Compound & Symmetry & System & Theory & Remark & Result \\
\hline
bare Re(0001) & - & ordered monolayer of the phosphonic acid C4H11O3P (R-PO(OH)2 → RPO3H* + ½ H2, R = butyl), 5.08 molecules per nm², 1 per cell & BEEF-vdW on rev-vdW-DF2 geometries & this kind of calculation missed its lab check; such changes were mostly too negative & change in work function on coating -2.59 eV \\
reaction RhO(EtCp)* → RhO* + (EtCp)* on Rh(100) & - & - & optB88-vdW//rev-vdW-DF2 & the same calculation in rev-vdW-DF2 missed its lab check; a bond is so stretched that an adsorbate may be little more than its pieces; further bonds break past the saddle & activation barrier from the adsorbed reactant 0.50 eV \\
reaction Cu(hfac)2* → Cu(hfac)* + hfac* on Al/Cu-terminated θ-CuAl2(101) & - & hfac: hexafluoroacetylacetonate & RPBE//rev-vdW-DF2 & the program warned about an electronic state; it probably has a faster way to split; no saddle was found on the path; further bonds break past the saddle & energy of the proposed path's top relative to the gas-phase reactant -1.40 eV \\
NTi & Fm-3m, #225 & ordered alloy with Fe on 1 of 8 Ti sites, neutral Ti7FeN8 cell of symmetry Fm-3m, in tension along [100], other stresses relaxed & DFT-r2SCAN & - & distance between the Fe-N neighbours that the load stretches most (at 12.5% tensile strain) 2.499 Å; distance between the Fe-N neighbours that the load stretches most (at 15% tensile strain) 2.567 Å; distance between the Fe-N neighbours that the load stretches most (at 17.5% tensile strain) 2.638 Å; distance between the Fe-N neighbours that the load stretches most (at 20% tensile strain) 2.708 Å \\
surface reaction HCOOH(ads) → HCO(ads) + OH(ads) on CO-covered Ir(211) (9.1 CO per nm²) & - & in-plane cell area 1.09 nm² & optB88-vdW//rev-vdW-DF2 & not checked against measurements & reaction energy (each species adsorbed separately) 0.55 eV \\
H2 adsorbed on Si-terminated PtSi(011) (axes b < a < c) precovered with 5.1 CH3 per nm² & - & in-plane cell area 1.58 nm² & rev-vdW-DF2 & - & net Bader charge on the adsorbate 0.00 e; work function change on adsorption -0.01 eV; highest harmonic wavenumber of the adsorbate 4293 cm-1 \\
gas-phase ion-pair formation e⁻ + TiF2(NMe2) → TiF2⁻ + NMe2⁺ (rearranged) + e⁻ & - & - & ωB97M-V//ωB97X-D3(BJ) & not checked against measurements & thermochemical threshold energy at 0 K 8.27 eV \\
the aqueous cleavage of the Si-O bond of SiF3-OSi(OH)3 (a cluster model of SiO2) by F⁻ & - & 6 further explicit waters, etchant at 1 mol/L, associative path & ωB97M-V/SMD//B3LYP-D4 & this method missed its lab check & Gibbs energy of the fourth intermediate relative to the separated reactants (adduct, 25 °C) -35.0 kJ/mol; Gibbs energy of the fifth transition state relative to the separated reactants (Si-O breaks, 25 °C) -25.7 kJ/mol; Gibbs energy of the product complex relative to the separated reactants (25 °C) -38.8 kJ/mol \\